Simulation summary

| Compound | Symmetry | System | Method | Remark | Result |
|---|---|---|---|---|---|
| IGZO | P2/m, no. 10 | pair made of a Li atom occupying a Zn lattice site and a Si atom occupying a Ga lattice site, ordered alloy | PBE0 | - | binding energy (positive if bound) for Li_Zn⁰ + Si_Ga⁺ ⇌ (Li_Zn-Si_Ga)⁺ 0.25 eV; binding energy (positive if bound) for Li_Zn⁻ + Si_Ga⁺ ⇌ (Li_Zn-Si_Ga)⁰ 0.45 eV |
| CrV₃Se₈ | R-3m, no. 166 | - | r2SCAN+rVV10 | - | net magnetisation M of the isolated layer 0.49 μB per formula unit; overall nucleus-to-nucleus thickness of the 2D sheet 3.10 Å; layer strain upon isolation from the bulk 0.0 %; interlayer distance in the bulk crystal 6.32 Å; minimum interlayer atom–atom distance 3.77 Å |
| AlTi7N8 | Fm-3m | (311) surface, ending in half a plane of Ti over 4 N | r2SCAN meta-GGA | - | workfunction 2.88 eV |
| YNi₂Ge₂(001) | I4/mmm, no. 139 | top layer Ge, then 2 Ni | r2SCAN meta-GGA | - | workfunction 4.58 eV |
| AlZrSbO6 | P42nm | (110) surface, ending in 2 O over O, from the bulk band edges | r2SCAN meta-GGA | - | CBM depth below vacuum 4.69 eV |
| Al6(BO3)5F3 | P63/m | (10-10) surface, ending in half a plane of F over 2 O, from the bulk band edges | HSE06 hybrid DFT | - | CBM depth below vacuum 1.57 eV |
| Ag₂MgGeO₄ | I-4, no. 82 | N atom occupying an O lattice site | r2SCAN with HSE06 band edges | - | transition level ε(+/0) measured from the VBM 0.71 eV; donor ionization energy (+/0) 1.27 eV; acceptor ionization energy (0/-) 1.85 eV; transition level ε(0/-) measured down from the CBM 0.13 eV |
| o-hafnia | Pca2₁, no. 29 | Al at an interstitial site, in the growth regime where the defect forms most readily | r2SCAN with HSE06 band edges | further charges may be stable | E_f(q = +3, E_F = E_VBM) -8.26 eV; E_f(q = 0, E_F = E_VBM) 5.84 eV; E_f(q = -1, E_F = E_VBM) 10.78 eV |